DFT results

An O atom (bonded to 3 In and 1 Zn; 3.94 Å from the defect) at interstitial H (charge -1; as H on metal; nearest metals In at 1.9 Å, In at 1.9 Å, In at 3.1 Å, In at 3.3 Å and Zn at 3.4 Å) in amorphous In-Zn oxide (In:Zn = 5:1) was studied in LAK on r2SCAN geometries (remark: such values missed their lab check; a learned potential made the glass; usually not the lowest form at this charge), where its NQCC C_Q for ¹⁷O equals 1.69 MHz.
A Ga atom (in CH3Ga; bonded to C, and to 3 Pt of the surface) of reacted GaMe3 (split into CH3Ga (on Pt) and 2 × CH3 (on Pt)) on bare Pt(111) (coverage 0.94 per nm²) was studied in r2SCAN on r2SCAN+rVV10 geometries (remark: other products may be lower), where its ground-state Bader charge of Ga equals 1.01 e, its Bader charge on Ga in the core-hole state, including the charge of the hole equals 1.05 e and its adsorbate Bader electron gain in the core-hole state (overstates charge transfer) equals 0.94.
Within ωB97M-V//r2SCAN+rVV10, the etch reaction CdF2(s) + HNMe2(g) → CdF(NMe2)(g) + HF(g) of bulk CdF2 (Fm-3m) (remark: only r2SCAN+rVV10 has a lab check's verdict) is found to have an overall energy of reaction per atom etched of 3.83 eV.
The Fᵢ defect in PtAl₂ (platinum dialuminide) (Fm-3m) (stablest site, F surrounded by 2 Al atoms, host Pt shifted off lattice sites) was studied in r²SCAN, where its nearest F–Al separation equals 1.88 Å and its distance from F to the nearest ideal Pt lattice site (vacant) equals 1.15 Å.
Within r²SCAN, Sn on Si's site next to interstitial F in α-quartz SiO2 (P3221) (in its lowest form at each charge) (remark: the supercell may bias an open shell's anisotropy; not checked against measurements) is found to have an algebraically smallest eigenvalue of P_ij, the elastic dipole tensor, in the 0 charge state (positive if the crystal expands) of 3.5 eV, a second-largest principal component of the elastic dipole tensor for charge state 0 (positive if the defect expands the lattice) of 6.1 eV and a largest principal value of the elastic dipole tensor in charge state 0 (positive for lattice expansion) of 11.3 eV.
The Ag_Bi defect in paraguanajuatite (bismuth selenide) (each chemical potential set to the energy per atom of the pure element) was studied in rev-vdW-DF2 with HSE06 band edges (remark: not checked against measurements), where its defect formation energy at mid-gap equals 1.46 eV and its favored charge state for the Fermi level at the gap center equals -2 e.
the elementary step SiHCl₃* → SiHCl₂* + Cl* on the F-precovered (5.1 per nm²) Si-terminated PtSi(011) surface, axes b < a < c (1.58 nm² surface supercell) was studied in r2SCAN+rVV10//rev-vdW-DF2 (remark: the same calculation in rev-vdW-DF2 missed its lab check on clean surfaces' barriers; the surface itself rearranges; the layer rearranges into a higher form than its reference, and a lower one may exist), where its reverse activation barrier from the separately adsorbed products equals 1.72 eV.
the short-circuited Mo(110)/Pca2_1-Hf₀.₅Zr₀.₅O₂(001)/Mo(110) heterostructure (8 cation planes thick, ordered alloy, bcc Mo strained to fit the film, abrupt single-domain model, polarization counted from cubic fluorite, with Zr in place of all the outermost cations at its top interface, polarized away from the top interface, at the interface that the polarization points toward) was studied in r2SCAN+rVV10 (remark: not checked against measurements; the film reconstructed here), where its areal number density of film Zr to electrode Mo contacts equals 13.9 per nm², its smallest interatomic separation between film-side Zr and electrode-side Mo equals 2.81 Å and its mean contact distance d(Zr_film–Mo_electrode) equals 3.19 Å.
Cl/Si(100)-p(2×2) (single adatom, clean surface with buckled dimers) was studied in PBEsol (remark: the same calculation in r2SCAN+rVV10 missed its lab check on barriers), where its adatom migration barrier for hopping in the most favourable direction equals 1.169 eV and its second-lowest directional hopping barrier for surface diffusion equals 1.236 eV.
Within LAK ΔSCF on r2SCAN geometries, an O atom (of a hydroxyl; neighbours Ga at 1.87 Å (which has 4 O), Ga at 1.88 Å (4 O); H at 1.089 Å; 1.09 Å from the defect) at interstitial H (charge -1; as a hydroxyl; nearest metals Ga at 2.4 Å, Ga at 2.4 Å, Ga at 2.5 Å, Ga at 2.7 Å and In at 2.9 Å) in a-In-Ga-O (cation ratio In:Ga = 1:2) (remark: a learned potential made the glass; metals trap two of the electrons, and in HSE06 such forms are almost never as stable as charge +1; includes a lasting rearrangement of the glass; without the cell's charged background, about 0.2 eV higher per unit of positive charge) is found to have an O 1s binding energy relative to the average for oxygen in the defect-free film of 1.62 eV.
the aqueous wet-etch step in which two HF together break the W-O bond of the WO₃ model WO₂(OH)-OWO₂OH (microsolvated by 3 additional H2O, c(preassociated etchant) = 1 mol/L, entering ligand first adds to the metal center) was studied in ωB97M-V/SMD//B3LYP-D4 (remark: this method missed its lab check; includes the metal's uptake of water; the metal may hold too few waters; forms with a further bridge, which can be much lower, were left out), where its relative electronic energy of the pre-reactive complex (separated reactants set to zero) equals -89.8 kJ mol⁻¹, its electronic energy of TS1 (W–F bond formation and H transfer) relative to the separated reactants equals -90.9 kJ mol⁻¹, its electronic energy of intermediate I1 (bond retained, non-aqua ligand newly attached to the metal) measured from the separated-reactant limit equals -147.4 kJ mol⁻¹, its electronic energy of the second transition state (hydrogen transfer) with respect to the isolated reactants equals -112.4 kJ mol⁻¹, its electronic energy of the second intermediate (bond intact, new non-water ligand on the metal) relative to separated reactants equals -129.3 kJ mol⁻¹ and its electronic energy change from the separated reactants to transition state 3 (W-O bond dissociation) equals -87.9 kJ mol⁻¹.
Within HSE06-D3(BJ)//r2SCAN+rVV10, the etch step *OH + *OH → *O + H2O(g) (H2O forming from OH and a neighbouring OH; once the site has reacted with 2 HCl) on bixbyite-structured Y₂O₃ (111) surface without adsorbates (1.94 nm² supercell) is found to have a calculated E_g (thin slab with surface states, after the step, any gaseous product desorbed) of 4.28 eV, a highest occupied orbital energy ε_HOMO of the slab relative to E_vac (post-step, any volatile product removed) of -6.79 eV and a slab LUMO energy vs. vacuum after reaction, with any gas-phase product removed of -2.51 eV.
the gas-phase dissociative ionization e⁻ + Mn(EtCp)(OH) → Mn(OH)⁺ + EtCp + 2 e⁻ was studied in r2SCAN-D4//ωB97X-D3(BJ) (remark: not checked against measurements), where its 0 K thermochemical limit for the reaction equals 10.56 eV.
hydrogen interstitial (H_i) in amorphous Ga-Zn oxide with Ga:Zn = 1:1 (162-atom supercell, sample 4) was studied in HSE06 + transition-state theory with r2SCAN prefactors (remark: a learned potential made the glass; the activation energy is too high, to judge by measurements), where its log10 of the diffusion pre-exponential factor D_0 in cm²/s, charge state +1, 100 to 400 °C equals -1.4.
the reaction SiHCl₃* → SiHCl₂* + Cl* on Si-terminated TaSi₂(10-12) precovered with 3.9 N(CH₃)₂ per nm² (1.53 nm² surface supercell) was studied in harmonic transition-state theory on optB88-vdW//rev-vdW-DF2 (remark: the same calculation in rev-vdW-DF2 missed its lab check on clean surfaces' barriers; the layer rearranges into a higher form than its reference, and a lower one may exist; the barrier may be too low, as DFT didn't follow the whole path), where its log10 of the site-normalized backward rate constant in s⁻¹ at unit coverages, 300 °C equals 4.1.
Within ωB97M-V/C-PCM//B3LYP-D4, the aqueous cleavage of the Ti-O bond of Ti(OH)F2-OTi(OH)3 (a cluster model of TiO2) by HCl (3 further explicit waters, etchant at 1 mol/L, its parts already together, a path on which the metal first binds the new group) (remark: this method missed its lab check; the vibrations don't confirm a saddle; the metal has fewer neighbors than in many solids, so may react far more easily than its film; the metal may hold too few waters; ωB97M-V's barriers on metals are below measured ones; forms with a further bridge, which can be much lower, were left out) is found to have a ΔG‡ at 25 °C (maximum rise in G from the reactants or any prior on- or off-path minimum) of 54.9 kJ mol⁻¹ and a log10(k_Eyring/s⁻¹) per bond at 25 °C with 1 mol/L pre-associated etchant of 3.2.
A surface Hf atom (bonded to 5 O, and to N of the adsorbate; 0.8 Å below the adsorbate-free surface's top heavy atom) beside intact adsorbed NH3 on HfO₂(001) (monoclinic, clean surface) (adsorbate coverage of 0.95 per nm²) was studied in PBEsol ΔSCF on r2SCAN+rVV10 geometries (remark: its lab check passed, but had no case like this; the surface is metastable, as it has a lower form; less sure for a transition metal in a compound), where its Hf 4f7/2 core-level shift with respect to the substrate line equals 0.03 eV.
interstitial O near the HfO₂/GaN(0001) interface (4.4 Å from interface 2 into the amorphous HfO₂, N-polar (000-1) GaN/HfO₂, 3 Hf + 1 O neighbours in charge state 0, 4 Hf in charge state -2) was studied in HSE06 (remark: one site in one model; a metastable level; not converged with the cell's size; this method missed its lab check; includes rebonding), where its optical (vertical) defect level for charge -1 → -2, referenced to the valence band edge of GaN equals 2.47 eV, its lattice relaxation energy following the vertical -1 → -2 transition equals 1.83 eV and its ΔQ (-1/-2) equals 6.9 amu^½ Å.
decomposition of adsorbed Hf(NH₃)F to adsorbed HfF and adsorbed NH₃ on Hf/N-terminated HfN(100) was studied in harmonic transition-state theory on optB88-vdW//rev-vdW-DF2 (remark: the same calculation in rev-vdW-DF2 missed its lab check on barriers), where its decadic logarithm of the forward rate coefficient in s⁻¹ at 200 °C equals 4.2, its decadic logarithm of the forward rate coefficient in s⁻¹ at 300 °C equals 5.8, its decadic logarithm of the forward rate coefficient in s⁻¹ at 400 °C equals 6.9 and its log10 of the site-normalized backward rate constant in s⁻¹ at unit coverages, 300 °C equals 5.8.
Within PBEsol on r2SCAN geometries, Os migration by the vacancy mechanism in TiSi (Pnma) (on Ti's site, paired with a vacancy of Ti, axes b < c < a, rich limits set by the pure elements or spontaneous vacancies, ignoring other compounds) (remark: the same calculation in r2SCAN missed its lab check; diffusion in real samples may be far faster) is found to have an activation energy for diffusion including vacancy formation in the titanium-rich limit of 6.24 eV and an activation energy for diffusion including vacancy formation in the silicon-rich limit of 4.53 eV.
the reaction MoI4* → MoI3* + I* on Mo(110) precovered with 10.7 H per nm² (1.12 nm² cell) was studied in rev-vdW-DF2 (remark: the barrier may be too high, as the path starts above the reactants' lowest state), where its Mo–I distance in the transition state, breaking bond equals 3.44 Å, its magnitude of the TS imaginary frequency with the slab atoms held fixed equals 45 cm⁻¹, its q_Bader(ads) at the TS equals -0.85 e and its E_ZPE(TS) − E_ZPE(IS) equals 0.00 eV.
An O atom (bonded to 3 Ga at 1.86 to 1.90 Å) in Ga₂O₃ with an amorphous structure (pristine, quenched model 5) was studied in LAK on r2SCAN geometries (remark: such values missed their lab check; a learned potential made the glass), where its NQCC C_Q for ¹⁷O equals 6.45 MHz.
Within rev-vdW-DF2 on r2SCAN+rVV10 geometries, the reaction Si-O + H2S → Si-SH + H-O of one molecule with one Si-O bond in hydrogen-free a-SiOC containing 9 at.% carbon (Si₄₂C₁₀O₆₄ cell) (typical-bond average, N = 3) (remark: the same calculation in r2SCAN+rVV10 missed its lab check on reaction energies; the glass is a bond-switching model) is found to have a ΔE_rxn (vs. free molecule + empty glass, negative = favourable) of 1.65 eV.
Within ωB97M-V//ωB97X-D3(BJ), the gas-phase dissociation P(OH)(OiPr)2⁻ (in loosely held pieces) → P(OH)(OiPr) + OiPr⁻ (remark: not checked against measurements) is found to have a D(0 K) of 2.38 eV.